Compound  Space group  System  Theory  Remark  Theoretical band-gap energy [eV]  experiment
Mg$_{2}$SnGeAs$_{4}$  I-4  -  HSE06  -  1.40  -
Cu$_{3}$PO$_{4}$  P-3m1  -  LDA  -  0.46  -
InPS$_{3}$Se  P1  uniaxial [001] strain of +1.5%  HISS  -  3.60  -
TiWGe2Si2  C2  -  PBEsol  -  0.00  -
MoPt3Ru3Ta  P-6m2, hexagonal  -  HSE06  -  0.00  -
GaAl$_{3}$PAs$_{3}$  Cm  keeping the GaAl$_{3}$PSb$_{3}$ lattice  HSE06  -  1.13  -
SrCuO$_{6}$I  P312  uniaxial [1-100] strain of -0.75%  HSE06  doubtful: two programs disagree under PBEsol  2.71  -
GeO2  Pna21  -  HSEsol  -  5.53  GeO2 (rutile, P42/mnm): optical gap 5.35 eV (direct-allowed transition)
Zr$_{3}$GeO$_{8}$  Pmmm  -  LDA  -  1.29  -
Au$_{2}$AlBSe$_{4}$  I-4  -  B3LYP  -  1.59  -
RbPbI3  I4/mcm  on the lattice of CsPbI3  DD-r2SCANH  -  2.87  -
SSeSn6Te4  No. 156  same cell size and shape as Ge6SSeTe4  HSE06  -  0.00  -
MgCdHg$_{2}$S$_{4}$  Pm  -  r2SCAN+D3(BJ)-ATM  -  1.15  -
Nb2CSTe  Cm  -  HSE06+D3(BJ)  -  0.00  -
Li$_{2}$AgAuHfS$_{4}$  I222  -  LDA  -  1.38  -
ZnMoO4  I41/a  -  HSE06  -  3.01  ZnMoO4 (wolframite, P2/c): band gap 3.22 eV
La$_{2}$PtGe$_{3}$  Imm2  keeping the La$_{2}$PtSi$_{3}$ lattice  HSE06  -  0.00  -
LiHgBr$_{3}$  C2/m  -  sX-LDA  -  2.72  -
Sr$_{2}$MgO$_{2}$ClBr  I4mm  -  DD-PBE0  -  6.50  -
VPd2Cu  P4/mmm  -  r2SCAN  -  0.00  -
PbHgS$_{2}$  P3m1  keeping the CdHgS$_{2}$ lattice  HSE06  -  0.62  -
K$_{2}$ThPbSeS$_{3}$  Pm  -  r2SCANh+SOC  -  2.63  -
Lu$_{4}$C$_{2}$SbAs  P-6m2  -  HSE06  -  0.00  -
In$_{2}$AgSn$_{2}$  P-3m1  -  AM05  -  0.00  -